Computed values

compound	symmetry	functional	result	experiment
C2CsCu	#131	r2SCAN+rVV10	formation energy from the elements 0.25 eV/atom	-
AuInLiNa	#216	r2SCAN, for the best-conducting or the mean polarisation	ħω_p of the lowest plasmon (most conductive polarisation or polarisation average) 2.65 eV	-
CaIn6Mg	#123	r2SCAN, for the best-conducting or the mean polarisation	ħω_p of the lowest plasmon (most conductive polarisation or polarisation average) 11.51 eV	-
BCl2H4Tl3	#156	DD-r2SCANH with spin-orbit coupling	computed band gap 4.13 eV	-
Li2P2Th	#164	HSE06+D3, of the electrons alone, at long wavelengths	n_max − n_min 0.467; refractive index n 3.062	-
ordered K0.5Na0.5AgCl2	#123	r2SCAN	total magnetic moment per atom 0.00 Bohr magnetons per atom	-
Li6Nd(BO3)3	P21/c	r2SCAN	orientationally averaged coefficient of linear thermal expansion αL at 300 K from fully quasiharmonic r²SCAN calculations 17.0 ×10⁻⁶ K⁻¹; percentage of the positive CTE contribution offset by negative-Grüneisen modes at 300 K (r2SCAN) 0.0 %	-
niobium dihydride (NbH2)	#186	r2SCAN	D_calc 6.72 g/cm^3; ΔE vs. competing phases 31 meV atom⁻¹; energy of cohesion 3.93 eV/atom; Fermi-level density of states 0.24 per eV per atom	NbH2 (Fm-3m): cohesive energy = 4.13 eV per atom
Heusler LuPd2Sn	-	anisotropic Eliashberg theory in PBEsol	anisotropic Eliashberg Tc 2.4 K	superconducting temperature = 3.11 K (BiF3 type)
AuBiBr2I2	#12	r2SCAN	formation energy from the elements -0.48 eV/atom	-
niobium diantimonide (NbSb2)	#12	r2SCAN+rVV10	quasi-static Q_LSPR (−ε1/ε2) at 633 nm 0.00; optical reflectance for 633 nm light 49 %	-
nickel(IV) oxide (NiO2)	#58	r2SCAN	formation energy from the elements -0.79 eV/atom	-
Ge2HSi	#2	r2SCAN+rVV10	largest principal effective mass of holes 46.71 m0; vertical energy spacing from the valence band edge to the next band below 0.01 eV; smallest splitting between the lowest and next conduction bands near the conduction band minimum 0.02 eV; minimum splitting between the top two valence bands near the VBM 0.00 eV; splitting between the spin-up and spin-down conduction band minima 0.00 eV; splitting between the spin-up and spin-down valence band maxima 0.00 eV	-
Se2SmTl	#166	a fit to the RPA's screening (on r2SCAN's bands)	screening wavenumber 1.19 Å⁻¹	-
Cl3GaTeZn	#12	optB86b-vdW	formation energy from the elements -0.99 eV/atom	-
GaB2F7	C2	HSE06	computed band gap 6.15 eV	-
Ga3H3SnSr2	#156	r2SCAN+rVV10	formation energy from the elements -0.55 eV/atom	-
Na2RuPdAs2	P4/nmm	r2SCAN	root-mean-square Fermi speed ⟨v_F²⟩^(1/2) 3.79 10⁵ m/s; plasma frequency anisotropy ωp,mid/ωp,min 5.7	-
gallium(II) oxide (GaO)	#44	r2SCAN+rVV10	computed EP at the smallest direct gap 3.71 eV	-
Al2Ga2Sr	#139	r2SCAN	formation energy from the elements -0.43 eV/atom	-
CaH2MgN2	#156	r2SCAN, of the electrons alone, at long wavelengths	refractive index n 2.017; n_max − n_min 0.163	-
MoSnTi	#63	r2SCAN	site magnetic moment (max.) 0.38 μ_B; μ_0M_s 0.02 T; absolute DOS spin polarization at EF 23 %	-
matlockite-type calcium hydride bromide	-	HSE06+D3	computed minimum vertical gap between the valence and conduction bands 4.98 eV; D_calc 3.66 g/cm^3; ΔE vs. competing phases -44 meV atom⁻¹	density = 3.38 g/cm³ (PbClF type, 298 K)
caesium tribromide (CsBr3)	#166	r2SCAN, of the electrons alone, at long wavelengths	refractive index n 1.876; n_max − n_min 0.690	-